First-principles data

| Formula | Case | Functional | Remark | Δγ_GB (specific resistance change from the clean GB) [fΩ m²] | ASR (area-specific resistance) [fΩ m²] | Mean probability of electron backscattering at the interface [%] | G/A (Landauer) [×10¹⁵ S/m²] |
|---|---|---|---|---|---|---|---|
| Ta at the Σ5(001) twist GB in fcc Cu | replacing Cu, 3.13 solute atoms per nm² | r²SCAN + Landauer transport | this method missed its lab check on pure metals' clean boundaries; may not be converged | 0.868 | 1.03 | 53.2 | 0.5181 |
| Sn guest atoms at the symmetric (11-23)[1-100] tilt boundary of hcp Ru | replacing Ru, 1.21 solute atoms per nm² | r²SCAN + Landauer transport | this method missed its lab check on pure metals' clean boundaries; may not be converged | 0.001 | 0.651 | 53.1 | 0.8167 |
| O at the Σ3 (111)[1-10] symmetric tilt grain boundary (coherent twin) in fcc Ir | substituting for Ir, 5.21 solute atoms per nm² | r²SCAN + Landauer transport | this method missed its lab check on pure metals' clean boundaries; may not be converged | 0.637 | 0.735 | 58.2 | 0.7918 |
| P at the Σ9 (114)[1-10] symmetric tilt boundary in face-centred cubic Rh | replacing Rh, 0.82 solute atoms per nm² | PBEsol + Landauer transport | the same calculation in r2SCAN missed its lab check on pure metals' clean boundaries; may not be converged | 0.045 | 0.464 | 52.2 | 1.126 |
| C in bcc W (at the Σ13 (431)[-111] STGB) | interstitial solute, areal density 3.91 nm⁻² | PBEsol + spin-orbit coupling + Landauer transport | the same calculation in r2SCAN missed its lab check on pure metals' clean boundaries; the solute changed the boundary's structure; the functionals differ widely on the added resistance; may not be converged | 0.080 | 1.62 | 55.5 | 0.3419 |
| Cu at the Σ11 (113)[1-10] symmetric tilt grain boundary in bcc Mo | substituting for Mo, 1.01 solute atoms per nm² | r²SCAN + Landauer transport | this method missed its lab check on pure metals' clean boundaries; may not be converged | 0.037 | 0.895 | 52.2 | 0.5831 |
| phosphorus substituted for silicon at the (101) twin boundary in MnP-structured NiSi | GB solute coverage = 0.99 atoms nm⁻² | r²SCAN + Landauer transport | this method missed its lab check on pure metals' clean boundaries; a lower structure may exist; may not be converged | -0.030 | 1.65 | 50.7 | 0.3078 |
| Σ3 (112)[1-10] symmetric tilt grain boundary in fluorite CoSi2 with Cu at the Si site | GB solute coverage = 0.96 atoms nm⁻² | r²SCAN + Landauer transport | this method missed its lab check on pure metals' clean boundaries; may not be converged | 0.050 | 1.76 | 58.8 | 0.3344 |
| Mg substituting for Al at the (211) twin boundary in θ-CuAl2 | 1.36 solute atoms per nm² | PBEsol + Landauer transport | the same calculation in r2SCAN missed its lab check on pure metals' clean boundaries; may include another fault beside the boundary; may not be converged | 0.050 | 0.917 | 47.5 | 0.5180 |